Computed values

chalcopyrite CdSnSb₂, +2.4% biaxial strain in (100), no Poisson relaxation; r²SCAN+rVV10; elastic strain energy: 11.42 meV/atom; mean in-plane normal stress in the tension-positive convention: 2.105 GPa
magnesium selenide in No. 136, (100) biaxial strain, ε = -0.8%; CHGNet 0.3.0 (machine-learned potential); elastic strain energy: -3.527 meV/atom; mean in-plane normal stress in the tension-positive convention: 0.340 GPa
K₂CdSnS₄ in No. 121, (110) biaxial strain, ε = +1%; r2SCAN; elastic strain energy: 1.035 meV/atom; mean in-plane normal stress in the tension-positive convention: 0.637 GPa
wurtzite beryllium telluride, (11-20) biaxial strain, ε = +0.75%; PET-OMat-S (machine-learned potential); elastic strain energy: 0.981 meV/atom; mean in-plane normal stress in the tension-positive convention: 0.929 GPa
wurtsalt ZnZrN₂ in No. 156, (0001) biaxial strain, ε = +3%; r2SCAN; elastic strain energy: 29.02 meV/atom; mean in-plane normal stress in the tension-positive convention: 12.12 GPa
Mg₂Zn₂S₃Te in No. 160, +1.5% biaxial strain in (0001), no Poisson relaxation; TM (remark: doubtful: the cell isn't fully relaxed); elastic strain energy: 4.187 meV/atom; mean in-plane normal stress in the tension-positive convention: 1.942 GPa
Pb₃CdS₂Se₂ in No. 160, +1.2% [11-20]/[1-100] shear strain; PBEsol; elastic strain energy: 0.251 meV/atom; shearing stress: 0.264 GPa
zinc-blende SiGe in No. 216, (110) biaxial strain, ε = -1%; r2SCAN; elastic strain energy: 2.868 meV/atom; mean in-plane normal stress in the tension-positive convention: -2.061 GPa
Ti₆PdPt in No. 200, +2.25% biaxial strain in (110), no Poisson relaxation; PET-OMat-S (machine-learned potential); elastic strain energy: 15.12 meV/atom; mean in-plane normal stress in the tension-positive convention: 6.399 GPa
YSH in No. 187, (11-20) biaxial strain, ε = +0.8%; PET-OMat-S (machine-learned potential); elastic strain energy: 1.142 meV/atom; mean in-plane normal stress in the tension-positive convention: 1.462 GPa
Ca2Au2AsP in P3m1, +5.4% shear strain between [0001] and [11-20]; PBEsol; elastic strain energy: 5.392 meV/atom; shearing stress: 1.525 GPa
Sr₂H₄SeS₃ in No. 8, -1% axial strain in the [001] direction; LDA; elastic strain energy: 0.100 meV/atom; longitudinal stress in uniaxial tension (+) or compression (−): -0.156 GPa
TaPtAl in No. 216, -1.2% axial strain in the [110] direction; mBEEF; elastic strain energy: 1.971 meV/atom; longitudinal stress in uniaxial tension (+) or compression (−): -2.888 GPa
orthorhombic silicon disulfide, -1.5% axial strain in the [100] direction; PET-OMat-S+D3(BJ) (machine-learned potential); elastic strain energy: 0.383 meV/atom; longitudinal stress in uniaxial tension (+) or compression (−): -0.256 GPa
BaSrF₂ in No. 166, (0001) biaxial strain, ε = +1.5%; HSE06; elastic strain energy: 2.590 meV/atom; mean in-plane normal stress in the tension-positive convention: 0.959 GPa
disilicon dinitride oxide in No. 36, -0.5% axial strain in the [001] direction; r2SCAN; elastic strain energy: 0.374 meV/atom; longitudinal stress in uniaxial tension (+) or compression (−): -1.660 GPa
W₂S₃Te in No. 156, -1% axial strain in the [11-20] direction; rVV10; elastic strain energy: 1.226 meV/atom; longitudinal stress in uniaxial tension (+) or compression (−): -1.954 GPa
Si₃Ge₂Sn in No. 156, -1.6% axial strain in the [0001] direction; PET-OMat-S (machine-learned potential); elastic strain energy: 2.539 meV/atom; longitudinal stress in uniaxial tension (+) or compression (−): -2.092 GPa
Sc2GeTe in P63/mmc, +3.6% uniaxial strain along [11-20], other dimensions held; MACE-MPA-0 (machine-learned potential); elastic strain energy: 9.906 meV/atom; longitudinal stress in uniaxial tension (+) or compression (−): 3.675 GPa
barium hexafluoroplumbate in No. 148, +6.75% [1-100]/[0001] shear strain; r2SCAN; elastic strain energy: 3.392 meV/atom; shearing stress: 1.086 GPa
W₃SiGe₅ in No. 5, +3.6% [001]/[010] shear strain; PET-MAD-S 1.6 (machine-learned potential); elastic strain energy: 7.640 meV/atom; shearing stress: 4.651 GPa
niobium arsenide in No. 109, +5.4% [100]/[001] shear strain; rev-vdW-DF2; elastic strain energy: 12.66 meV/atom; shearing stress: 4.575 GPa
NaKInGaF₆ in No. 216, +3% [001]/[110] shear strain; rev-vdW-DF2; elastic strain energy: 0.515 meV/atom; shearing stress: 0.521 GPa
wurtzite GaAs in P63mc, -1.5% biaxial strain in the (11-20) plane, other dimensions held; GFN1-xTB (tight binding); elastic strain energy: 4.545 meV/atom; mean in-plane normal stress in the tension-positive convention: -2.108 GPa